First-principles data

r2SCAN+D3(BJ)-ATM run on tetragonal Li2CdI4 [P-42m, no. 111] finished: εs = 5.6
DFT (r2SCAN) run on rhombohedral KTlI2 [R3m, no. 160], +1.5% uniaxial strain parallel to [11-20] finished: εs = 9.4
DFT (PBEsol) run on ZnCN2 [C2/m] finished: εs = 17.0
r2SCAN+D4 run on tetragonal RbMgTlF4 [I4mm, no. 107], under biaxial strain of +2.4% in the (001) plane finished: εs = 15.4
DFT (PBEsol) run on tetragonal HfSnO4 [I4_1/amd, no. 141] finished: εs = 26.5
DFT (r2SCAN) run on tetragonal ordered MgS0.8Te0.2 [I-4m2, no. 119], under biaxial strain of +1% in the (001) plane finished: εs = 6.7
DFT (r2SCAN) run on rhombohedral KBr2 [R-3m, no. 166] finished: εs = 11.3
DFT (PBEsol) run on tetragonal CsRb2KS2 [P-4m2, no. 115], +2.4% uniaxial strain parallel to [100] finished: εs = 6.8